{"compound": "monoclinic TaNb₂C₃", "space_group": "C2/m", "method": "r²SCAN", "N(E_F) [per eV per atom]": 0.31}
{"compound": "tetragonal Mg₂InBi", "space_group": "P4/mmm", "method": "r²SCAN+rVV10", "ρ × λ (worst axis) [×10⁻¹⁶ Ω m²]": 12.0}
{"compound": "monoclinic MgInF₃", "space_group": "C2/m", "method": "r²SCAN+SOC", "SOC-corrected r2SCAN band gap [eV]": 2.48}
{"compound": "orthorhombic Sr₄RhGa₃", "space_group": "Pmm2", "method": "r²SCAN", "enthalpy of formation [eV atom⁻¹]": -0.48}